First-principles data

InGaZnO4 (IGZO) in #10, Os substitutional on Ga, with its cations ordered, net spin 2 μB at charge +1 and 3 μB at charge 0 | r2SCAN + one-dimensional multiphonon theory with HSE06 coupling (remark: a lower electronic state was found; one charge would lose its carrier to a band; other routes probably dominate; near or past the s-wave limit, so it only shows fast capture; such values missed their lab check badly, and real capture can be far faster) | direct multiphonon electron capture cross-section at 300 K, charge state +1: 1.1e-18 cm²
breaking of the Si-N bond in a cluster model of SiCN, Si(OH)3-NHSi(CH3)3, on reaction with HF in the aqueous phase, 3 further explicit waters, etchant at 1 mol/L, associative path | r2SCAN-D4/SMD//B3LYP-D4 (remark: this method missed its lab check; ωB97M-V's Si-N barriers are far below those from measured etch rates) | activation free energy at 25 °C (largest rise from the reactants or any earlier minimum): 18.1 kJ mol⁻¹ | per-bond log10 TST rate (rate in s⁻¹) for 1 M etchant at T = 25 °C: 9.6
β-Si3N4(0001) with 6.0 NH2 and 6.0 NH per nm², reaction N-H* + GaEt3 → N-GaEt2* + C2H6 (first ligand exchange), 1.50 nm² cell | r2SCAN+rVV10 | Bader net atomic charge on the reacting N atom, transition state: -1.74 e | Bader net atomic charge on the reacting H atom, transition state: 0.36 e | Bader net atomic charge on the reacting Ga atom, transition state: 1.40 e | Bader net atomic charge on the reacting C atom, transition state: -0.38 e
InGaZnO4 (R3m) with Si on 11.1% of the Ga sites (1.4×10²¹ cm⁻³), crystal with Ga and Zn in separate layers, periodic array of neutral dopants, at the undoped r2SCAN lattice, no spin-orbit coupling | LAK on r2SCAN geometries (remark: the same calculation in HSE06 missed its lab check) | optical band gap widening of the undoped host with the same number of electrons in the rigid-band model: 1.323 eV | optical effective mass for the same electron doping modeled by a rigid Fermi-level shift in the undoped host: 0.466 mₑ | bare plasma energy for the same number of electrons in the rigid bands of the undoped host: 2.01 eV